First-principles data

According to rVV10, C8H2Cl4O4 in C2/m, monoclinic (on the lattice of C8H2Br4O4) has a mean nearest-neighbour distance of 1.354 Å and an average distance from the Cl site to its first coordination shell of 1.735 Å.
At the r2SCAN level, NiPtAgCuGa4 in Pmm2, orthorhombic (on the lattice of NiPtAgCuAl4) shows a mean nearest-neighbour distance of 2.537 Å and a ⟨d⟩ from the Ga site to its 12 NNs of 2.744 Å.
According to r2SCAN, ordered Ba1.5Sr1.25Ca0.25Mg in C2/m, monoclinic (+2% biaxial strain in the (010) plane, other dimensions held) has a mean nearest-neighbour distance of 3.854 Å, a minimum distance from Mg to its nearest neighbors of 3.675 Å and a maximum first-shell Mg–neighbour separation r_max of 4.334 Å.
At the PBEsol level, Mo4VCo5 in P4/mmm (on the lattice of Nb4VCo5) shows a mean nearest-neighbour distance of 2.563 Å and a ⟨d⟩ from the Mo site to its 12 NNs of 2.686 Å.
At the PBEsol level, L10 CoPt in P4/mmm, tetragonal (+1% uniaxial strain along [001], other dimensions held) shows a mean nearest-neighbour distance of 2.638 Å, a minimum distance from Pt to its nearest neighbors of 2.638 Å and a maximum first-shell Pt–neighbour separation r_max of 2.656 Å.
At the PBEsol level, MnRu3Ga4 in P4/mmm, tetragonal (on the lattice of MnFe3Ga4) shows a mean nearest-neighbour distance of 2.478 Å and a ⟨d⟩ from the Ru site to its 8 NNs of 2.495 Å.
According to HSE06, LiYTi2O6 in R3, rhombohedral (on the lattice of LiScTi2O6) has a mean nearest-neighbour distance of 1.908 Å and a ⟨d⟩ from the Y site to its 6 NNs of 2.266 Å.
At the r2SCAN level, La2RhIn4Ge2 in I4/mmm, tetragonal (on the lattice of La2RhAl4Ge2) shows a mean nearest-neighbour distance of 2.741 Å and a ⟨d⟩ from the In site to its 11 NNs of 2.955 Å.
At the r2SCAN level, V4AlSn in I422, tetragonal (on the lattice of Ta4AlSn) shows a mean nearest-neighbour distance of 2.341 Å and a ⟨d⟩ from the V site to its 5 NNs of 2.742 Å.
At the PBEsol level, InGaO3 II (on the lattice of InAlO3) shows a mean nearest-neighbour distance of 1.954 Å and a ⟨d⟩ from the Ga site to its 5 NNs of 1.900 Å.
According to r2SCAN, ordered Co2Si0.5Ge0.5 in Pmn21, orthorhombic (on the lattice of Ru4SiGe) has a mean nearest-neighbour distance of 2.417 Å and a ⟨d⟩ from the Co site to its 13 NNs of 2.730 Å.
At the PBEsol level, wurtz-stannite Cu2FeSiS4 (spins 90° spiral) shows a mean nearest-neighbour distance of 2.192 Å.
According to rev-vdW-DF2, elemental selenium (Se) in C2221, orthorhombic (+1% uniaxial strain along [100], other dimensions held) has a mean nearest-neighbour distance of 2.305 Å, a minimum distance from Se to its nearest neighbors of 2.305 Å and a maximum first-shell Se–neighbour separation r_max of 2.519 Å.
At the r2SCAN level, ordered NaMgAs0.5P0.5 in P-4m2, tetragonal (on the lattice of Na2Cd2AsP) shows a mean nearest-neighbour distance of 2.786 Å and a ⟨d⟩ from the Mg site to its 10 NNs of 3.056 Å.
At the r2SCAN+D3(BJ) level, C14H8S2 in P21/c (on the lattice of C14H8Se2) shows a mean nearest-neighbour distance of 1.214 Å and a ⟨d⟩ from the S site to its 2 NNs of 1.738 Å.
According to HSE06, MgY2Se4 in I-4, tetragonal (on the lattice of MgIn2Se4) has a mean nearest-neighbour distance of 2.574 Å and a ⟨d⟩ from the Y site to its 4 NNs of 2.682 Å.